Calculated properties

revPBE predicts that Al3GaP4 in P-43m (remark: doubtful: it includes the strain energy of another functional's geometry) has an enthalpy of mixing ΔH_mix from the F-43m end members AlP and GaP of 1.099 meV/atom.
MS2 predicts that AlGaP2 in P-4m2 has an enthalpy of mixing ΔH_mix from the F-43m end members AlP and GaP of 0.558 meV/atom.